Computed values

crystal & case & method & remark & result \\
\hline
(0001) surface of β-Si$_{3}$N$_{4}$ with NH$_{2}$ and NH coverages of 6.0 and 6.0 nm⁻² & surface N atom (bonded to 2 H and Si, and to Sn of the adsorbate; donating 2 H bonds to N; 0.1 Å below the adsorbate-free surface's top heavy atom) beside intact adsorbed SnCl4, areal coverage of 0.67 per square nanometer & r2SCAN on r2SCAN+rVV10 geometries & - & N Bader charge (ground state) -1.63 e; net Bader charge of the core-ionized nitrogen atom, core-hole charge included -1.46 e \\
hydroxylated α-cristobalite SiO$_{2}$(101) (single silanols, 4.9 OH/nm²) & N atom (in C8H12HfNO2; bonded to 2 C and Hf) of the adsorbed product of the step O-Hf(C5H5)(NMe2)2* + HCOOH → O-Hf(C5H5)(NMe2)(O2CH)* + HNMe2 (earlier: HfCp(NMe2)3 binds at O-H and loses NMe2 as HNMe2), areal coverage of 0.61 per square nanometer & r2SCAN on r2SCAN+rVV10 geometries & the product may have lower forms & N Bader charge (ground state) -1.28 e; net Bader charge of the core-ionized nitrogen atom, core-hole charge included -1.19 e; gain in QTAIM electron population of the adsorbate due to the core hole (exaggerates the charge transfer) 0.10 \\